DFT results

When the reaction [C4H12NSi]* + Mo(MeCp)(CO)2(NO) → [C4H12NSi]Mo(MeCp)(CO)(NO)* + CO (Mo(MeCp)(CO)2(NO) = dicarbonyl(methylcyclopentadienyl)(nitrosyl)molybdenum) at a full inhibitor layer of bis(dimethylamino)dimethylsilane (bound by SiMe2(NMe2)2 + H* → SiC4H12N* + C2H7N; 2.1 per nm²) on amorphous SiO2 with 4.1 OH/nm² (1.45 nm² surface unit cell, gas-phase pressure of 10 Pa) is calculated with transition-state theory on ωB97M-V//r²SCAN+rVV10 (remark: not checked against measurements; an unconfirmed saddle; one patch of a glass that a learned potential made; the slab has a lower form; with estimated vibrations), the log10 of the net rate per site in s⁻¹, ignoring competing reactions (150 °C) is -13.5, the log10 of the net rate per site in s⁻¹, ignoring competing reactions (250 °C) is -11.2 and the log10 of the net rate per site in s⁻¹, ignoring competing reactions (350 °C) is -9.5. When the reaction HfCl4 → HfCl3* + Cl* at a full inhibitor layer of 3-hexyne (bound by hexyne + H* → C6H11*; 2.8 per nm²) on Cu2O(100) with 5.6 bridging OH per nm² (a model of copper's native oxide) (1.43 nm² cell, gas at 10 Pa) is calculated with transition-state theory on r²SCAN+rVV10 (remark: not checked against measurements; from a constrained structure, not a true saddle; in the adsorbed product the ligand only bridges to the surface; no saddle was found; the product can fall back, so it assumes a further step that takes 1 s; with estimated vibrations), the log10 of the net rate per site in s⁻¹, ignoring competing reactions (150 °C) is 2.9, the log10 of the net rate per site in s⁻¹, ignoring competing reactions (250 °C) is 2.6 and the log10 of the net rate per site in s⁻¹, ignoring competing reactions (350 °C) is 0.8. We ran transition-state theory on rev-vdW-DF2//r²SCAN+rVV10 on the reaction Hf(NMe2)4 → Hf(NMe2)3* + NMe2* (Hf(NMe2)4 = tetrakis(dimethylamido)hafnium) at a full inhibitor layer of tris(dimethylamino)(methyl)silane (bound by SiMe(NMe2)3 → SiC5H15N2* + C2H6N*; 1.3 per nm²) on bare tungsten(110) (1.48 nm² surface unit cell, gas-phase pressure of 10 Pa) (remark: not checked against measurements; the inhibitors move aside, over an unknown barrier; the product can fall back, so it assumes a further step that takes 1 s; with estimated vibrations) and found that its log10 of the net rate per site in s⁻¹, ignoring competing reactions (150 °C) is -35.5, its log10 of the net rate per site in s⁻¹, ignoring competing reactions (250 °C) is -32.5 and its log10 of the net rate per site in s⁻¹, ignoring competing reactions (350 °C) is -30.4. When the reaction O-H* + HfCl4 → O-HfCl3* + HCl at a full inhibitor layer of methanethiol (bound by MeSH + OH* → CH3S* + H2O; 3.3 per nm²) on amorphous HfO2 with 6.7 OH/nm² (1.19 nm² surface unit cell, gas-phase pressure of 10 Pa) is calculated with transition-state theory on r²SCAN+rVV10 (remark: not checked against measurements; one patch of a glass that a learned potential made; with estimated vibrations), the log10 of the net rate per site in s⁻¹, ignoring competing reactions (150 °C) is 4.2, the log10 of the net rate per site in s⁻¹, ignoring competing reactions (250 °C) is 4.1 and the log10 of the net rate per site in s⁻¹, ignoring competing reactions (350 °C) is 4.1. When the reaction MoH(MeCp)(CO)(NO)* + H2 → MoH2(CO)(NO)* + MeCpH on Si(100)-(2×1), with one H on each dimer atom, carrying the product of Mo(MeCp)(CO)2(NO) → Mo(MeCp)(CO)(NO)* + CO (1.18 nm² cell, gas at 10 Pa) is calculated with transition-state theory on r²SCAN+rVV10 (remark: not checked against measurements; a lower path may exist; other bonds change too; the product can fall back, so it assumes a further step that takes 1 s), the log10 of the net rate per site in s⁻¹, ignoring competing reactions (150 °C) is -27.7, the log10 of the net rate per site in s⁻¹, ignoring competing reactions (250 °C) is -23.0, the log10 of the net rate per site in s⁻¹, ignoring competing reactions (350 °C) is -18.2 and the log10 of the net rate per site in s⁻¹, ignoring competing reactions (450 °C) is -14.7. We ran transition-state theory on optB88-vdW//r²SCAN+rVV10 on the reaction O-H* + Ru(EtCp)2 → O-Ru(EtCp)* + EtCpH (Ru(EtCp)2 = bis(ethylcyclopentadienyl)ruthenium) on disordered RuO2 layer on Ru(0001), with 3.8 OH per nm² (a model of ruthenium's native oxide) (1.57 nm² surface unit cell, gas-phase pressure of 10 Pa) (remark: r2SCAN+rVV10 missed its lab check on sticking probabilities; a by-product's leaving isn't counted; a lower path may exist; an upper limit; its electronic state is in doubt; one patch of a glass that a learned potential made; the product can fall back, so it assumes a further step that takes 1 s; with estimated vibrations) and found that its log10 of the net rate per site in s⁻¹, ignoring competing reactions (150 °C) is -7.1, its log10 of the net rate per site in s⁻¹, ignoring competing reactions (250 °C) is -5.0, its log10 of the net rate per site in s⁻¹, ignoring competing reactions (350 °C) is -3.9 and its log10 of the net rate per site in s⁻¹, ignoring competing reactions (450 °C) is -3.2. When the reaction CoCp(CO)2 → Co(C5H5)(CO)* + CO* (CoCp(CO)2 = dicarbonyl(cyclopentadienyl)cobalt) at a full inhibitor layer of aniline (bound by aniline → C6H6N* + ½ H2; 2.0 per nm²), less one molecule per cell, on bare cobalt(0001) (1.47 nm² surface unit cell, gas-phase pressure of 10 Pa) is calculated with transition-state theory on rev-vdW-DF2//r²SCAN+rVV10 (remark: not checked against measurements; from a constrained structure, not a true saddle; with estimated vibrations), the log10 of the net rate per site in s⁻¹, ignoring competing reactions (150 °C) is 4.3, the log10 of the net rate per site in s⁻¹, ignoring competing reactions (250 °C) is 4.2 and the log10 of the net rate per site in s⁻¹, ignoring competing reactions (350 °C) is 4.1. When the reaction Mo(NMe2)4 → Mo(NMe2)3* + NMe2* (Mo(NMe2)4 = tetrakis(dimethylamido)molybdenum) on amorphous WO3 surface bearing 4.1 OH groups per square nanometer, a model of the native oxide on W metal (1.46 nm² surface unit cell, gas-phase pressure of 10 Pa) is calculated with transition-state theory on HSE06-D3(BJ)//r²SCAN+rVV10 (remark: r2SCAN+rVV10 missed its lab check on sticking probabilities; from a constrained structure, not a true saddle; its electronic state is in doubt; one patch of a glass that a learned potential made; the product can fall back, so it assumes a further step that takes 1 s; with estimated vibrations), the log10 of the net rate per site in s⁻¹, ignoring competing reactions (150 °C) is 3.5, the log10 of the net rate per site in s⁻¹, ignoring competing reactions (250 °C) is -0.2, the log10 of the net rate per site in s⁻¹, ignoring competing reactions (350 °C) is -2.7 and the log10 of the net rate per site in s⁻¹, ignoring competing reactions (450 °C) is -4.5. We ran transition-state theory on rev-vdW-DF2//r²SCAN+rVV10 on the reaction Ru(tmm)(CO)3 → RuC6H6O2* + CO* (Ru(tmm)(CO)3 = tricarbonyl(trimethylenemethane)ruthenium) at a full inhibitor layer of (dimethylamino)trimethylsilane (bound by SiMe3(NMe2) → SiC3H9* + C2H6N*; 1.1 per nm²), less one molecule per cell, on Mo(110), with half a layer of O in threefold hollows (2×1) (1.82 nm² cell, gas at 10 Pa) (remark: not checked against measurements; from a constrained structure, not a true saddle; the product can fall back, so it assumes a further step that takes 1 s; with estimated vibrations) and found that its log10 of the net rate per site in s⁻¹, ignoring competing reactions (150 °C) is -9.0, its log10 of the net rate per site in s⁻¹, ignoring competing reactions (250 °C) is -10.2 and its log10 of the net rate per site in s⁻¹, ignoring competing reactions (350 °C) is -11.0. We ran transition-state theory on r²SCAN+rVV10 on the reaction Ru(C5H5)(CO)2* + H2 → RuH(C5H5)(CO)2* + H* (with that H on an atom that held the fragment, and then RuC7H6O2 leaves to the gas) on a-Ta2O5 with 4.7 OH nm⁻², bearing O-Ru(C5H5)(CO)2* from O-H* + CpRu(CO)2Et → O-Ru(C5H5)(CO)2* + C2H6 (1.27 nm² surface unit cell, gas-phase pressure of 10 Pa) (remark: not checked against measurements; an upper limit; one patch of a glass that a learned potential made; the slab has a lower form) and found that its log10 of the net rate per site in s⁻¹, ignoring competing reactions (150 °C) is -11.6, its log10 of the net rate per site in s⁻¹, ignoring competing reactions (250 °C) is -8.7, its log10 of the net rate per site in s⁻¹, ignoring competing reactions (350 °C) is -6.7 and its log10 of the net rate per site in s⁻¹, ignoring competing reactions (450 °C) is -5.3. We ran transition-state theory on optB88-vdW//r²SCAN+rVV10 on the reaction RuCpEt(CO)2 → Ru(C5H5)(CO)2* + Et* (RuCpEt(CO)2 = dicarbonyl(cyclopentadienyl)(ethyl)ruthenium) at a full inhibitor layer of acetic acid (bound by AcOH → C2H3O2* + ½ H2; 5.6 per nm²) on pristine TiN(100) (1.78 nm² surface unit cell, gas-phase pressure of 10 Pa) (remark: not checked against measurements; a product has no bond to the surface, and might desorb; an unconfirmed saddle; other bonds change too; the product can fall back, so it assumes a further step that takes 1 s; with estimated vibrations) and found that its log10 of the net rate per site in s⁻¹, ignoring competing reactions (150 °C) is -30.6, its log10 of the net rate per site in s⁻¹, ignoring competing reactions (250 °C) is -27.6 and its log10 of the net rate per site in s⁻¹, ignoring competing reactions (350 °C) is -25.5. We ran transition-state theory on r²SCAN+rVV10 on the reaction MoF6 → MoF5(Cl)* + F* (in which the surface's Si-Cl bond parts, with what it took from the surface in brackets) on β-Si3N4(0001) with 6.0 Cl and 6.0 NH per nm² (1.50 nm² cell, gas at 10 Pa) (remark: this method missed its lab check on sticking probabilities; a product has no bond to the surface, and might desorb) and found that its log10 of the net rate per site in s⁻¹, ignoring competing reactions (150 °C) is -18.4, its log10 of the net rate per site in s⁻¹, ignoring competing reactions (250 °C) is -15.0, its log10 of the net rate per site in s⁻¹, ignoring competing reactions (350 °C) is -12.6 and its log10 of the net rate per site in s⁻¹, ignoring competing reactions (450 °C) is -10.9. When the reaction Ru(C6H6)(chd·H)* + H2 → RuH(C6H6)* + chd·H2 on product state of O-H* + Ru(C6H6)(chd) → O-Ru(C6H6)(chd·H)* on a-Al2O3 at 7.2 OH nm⁻² (1.11 nm² surface unit cell, gas-phase pressure of 10 Pa) is calculated with transition-state theory on ωB97M-V//r²SCAN+rVV10 (remark: not checked against measurements; a higher saddle may lie on the way; a lower path may exist; one patch of a glass that a learned potential made; the slab has a lower form), the log10 of the net rate per site in s⁻¹, ignoring competing reactions (150 °C) is -8.5, the log10 of the net rate per site in s⁻¹, ignoring competing reactions (250 °C) is -5.4, the log10 of the net rate per site in s⁻¹, ignoring competing reactions (350 °C) is -3.7 and the log10 of the net rate per site in s⁻¹, ignoring competing reactions (450 °C) is -2.7. We ran transition-state theory on HSE06-D3(BJ)//r²SCAN+rVV10 on the reaction HfCl4 → HfCl3* + Cl* at a full inhibitor layer of (dimethylamino)trimethylsilane (bound by SiMe3(NMe2) + H* → SiC3H9* + C2H7N; 2.8 per nm²), less one molecule per cell, on wurtzite CoO(0001) with 5.7 bridging OH per nm² (a model of native cobalt oxide) (1.40 nm² surface unit cell, gas-phase pressure of 10 Pa) (remark: not checked against measurements; the product can fall back, so it assumes a further step that takes 1 s; with estimated vibrations) and found that its log10 of the net rate per site in s⁻¹, ignoring competing reactions (150 °C) is 2.4, its log10 of the net rate per site in s⁻¹, ignoring competing reactions (250 °C) is 2.2 and its log10 of the net rate per site in s⁻¹, ignoring competing reactions (350 °C) is 2.0. We ran transition-state theory on optB88-vdW//r²SCAN+rVV10 on the reaction RuO4 → RuO3* + O* at a full inhibitor layer of isopropanol (bound by iPrOH → C3H7O* + ½ H2; 3.4 per nm²), less one molecule per cell, on bare Cu(111) (1.48 nm² cell, gas at 10 Pa) (remark: not checked against measurements; the product can fall back, so it assumes a further step that takes 1 s; with estimated vibrations) and found that its log10 of the net rate per site in s⁻¹, ignoring competing reactions (150 °C) is -3.6, its log10 of the net rate per site in s⁻¹, ignoring competing reactions (250 °C) is -2.8 and its log10 of the net rate per site in s⁻¹, ignoring competing reactions (350 °C) is -2.2. When the reaction [C6H5S]* + HfCp(NMe2)3 → NMe2* + [C6H5S]Hf(C5H5)(NMe2)2* (HfCp(NMe2)3 = (cyclopentadienyl)tris(dimethylamido)hafnium) at a full inhibitor layer of benzenethiol (bound by PhSH → C6H5S* + ½ H2; 1.9 per nm²) on bare Ru(0001) (1.57 nm² cell, gas at 10 Pa) is calculated with transition-state theory on rev-vdW-DF2//r²SCAN+rVV10 (remark: not checked against measurements; an unconfirmed saddle; the product can fall back, so it assumes a further step that takes 1 s; with estimated vibrations), the log10 of the net rate per site in s⁻¹, ignoring competing reactions (150 °C) is -23.6, the log10 of the net rate per site in s⁻¹, ignoring competing reactions (250 °C) is -22.1 and the log10 of the net rate per site in s⁻¹, ignoring competing reactions (350 °C) is -21.8.